Calculated properties

bare Co(0001) slab, B atom (in BCl2; bonded to 2 Cl, and to 3 Co of the surface) of the adsorbed product of the step BCl3 → BCl2* + Cl*, 1.19 nm⁻² coverage
functional: r2SCAN ΔSCF on r2SCAN+rVV10 geometries
remark: not checked against measurements; the product may have lower forms
core-level B 1s binding-energy shift (relative to B bonded to 3 Cl in gaseous BCl3, after adding the adsorbate-free surface's work function): -4.74 eV
initial-state part of the B 1s shift (relative to B bonded to 3 Cl in gaseous BCl3, after adding the adsorbate-free surface's work function): -1.07 eV
final-state (screening) part of the B 1s shift (relative to B bonded to 3 Cl in gaseous BCl3, after adding the adsorbate-free surface's work function): -3.67 eV

indium gallium oxide (amorphous, 1 In per 1 Ga), O atom (bonded to 3 In; 3.92 Å from the defect) at interstitial H (charge -1; as a hydroxyl; nearest metals Ga at 2.5 Å, In at 2.5 Å, In at 2.7 Å, In at 2.7 Å and In at 2.8 Å)
functional: LAK on r2SCAN geometries
remark: such values missed their lab check; a learned potential made the glass; it may ionize in a larger cell; metals trap two of the electrons, and in HSE06 such forms are almost never as stable as charge +1; includes a lasting rearrangement of the glass
quadrupole coupling C_Q of ¹⁷O: 6.46 MHz

bcc W Σ9 (114)[11̄0] symmetrical tilt grain boundary containing Mo, solute concentration per unit boundary area: 1.17 nm⁻²
functional: PBEsol
remark: the same calculation in r2SCAN missed its lab check
segregation energy from its most stable site in bulk W (negative if bound) (most stable site): -0.16 eV

N2O adsorbed on chlorinated monoclinic HfO2(-111), with 2.3 terminal Cl and 6.9 bridging Cl per nm², coverage 0.76 per nm², intact
functional: r2SCAN+rVV10
shortest nonbonded distance from adsorbate O to surface Cl: 3.19 Å
largest change in N-O bond length on adsorption: 0.003 Å
largest change in N-N bond length on adsorption: -0.002 Å

gallium zinc oxide (amorphous, 5 Ga per 1 Zn), O atom (of a hydroxyl; neighbours Ga at 1.89 Å (which has 4 O), Ga at 1.92 Å (4 O); H at 0.972 Å; 0.97 Å from the defect) at interstitial H (charge +1; as a hydroxyl; nearest metals Ga at 2.4 Å, Ga at 2.5 Å, Ga at 2.9 Å, Ga at 3.1 Å and Zn at 3.3 Å)
functional: HSE06 ΔSCF on r2SCAN geometries
remark: a learned potential made the glass; without the cell's charged background, about 0.2 eV higher per unit of positive charge
core-level O 1s binding-energy shift (relative to its element's mean in the defect-free film): 2.10 eV

hexagonal gallium(III) nitride, Ag interstitial defect (Agᵢ), in the q = +1 charge state
functional: r²SCAN
remark: such values missed their lab check, which had only other elements
initial-state Ga 2p binding-energy shift from the perfect crystal (one atom 1.1 Å from the defect's centre): 1.34 eV
initial-state Ga 2p binding-energy shift from the perfect crystal (mean over 2 atoms 3.0 Å from the defect's centre): 0.69 eV
initial-state Ga 2p binding-energy shift from the perfect crystal (mean over 2 atoms 3.3 Å from the defect's centre, the lower in value of 2 sorts there): 0.34 eV
initial-state Ga 2p binding-energy shift from the perfect crystal (mean over 2 atoms 3.3 Å from the defect's centre, the higher in value of 2 sorts there): 0.68 eV
initial-state Ga 2p binding-energy shift from the perfect crystal (one atom 3.6 Å from the defect's centre): 0.75 eV

GeAsSe (Pnna), P interstitial defect (Pᵢ)
functional: DD-RSH-CAM
remark: a lower state may be missing; the guest may have taken a host atom's site; this method missed its lab check
transition level above valence band (+2/+1): 0.55 eV

ZrSiO₄ (zirconium orthosilicate) (I4₁/amd), H–P defect pair (Hᵢ–P_{Si}), charge -1, spin 1/2, about C1 symmetry, nucleus: O with 1 P at 1.58 Å and 2 Zr at 2.25 to 2.36 Å, 2.36 Å from the atom with the most spin
functional: PBEsol on HSE06 geometries
remark: this charge is never the stable one
isotropic ¹⁷O hyperfine coupling a: 2.34 MHz
axial ¹⁷O hyperfine coupling b (A∥ = a + 2b): -1.04 MHz
quadrupole coupling eQVzz/h of ¹⁷O: -5.58 MHz
net spin on the atom (in its Voronoi cell): 0.027 electrons